Tl3OAt (P6_3/mmc)
functional: r²SCAN
CBM effective mass: 0.24 m0

D019 Ti3In (P6_3/mmc), point defect Ta_In, 1 in 6
functional: LDA
remark: doubtful: it includes the strain energy of another functional's geometry
substitution energy: 1.24 eV

ordered Si3.5Ge2.5C (C2), neutral point defect V_C, 56-atom cell
functional: HSE06
mean radial displacement of the defect's first coordination shell (positive outward): -0.091 Å
max. displacement of host atoms: 0.423 Å

Nb4Ru5Co (1 1 0) surface (C2/m), 11.9 Å film
functional: optPBE-vdW
remark: doubtful: it includes the strain energy of another functional's geometry
E_surf: 2.68 J m-2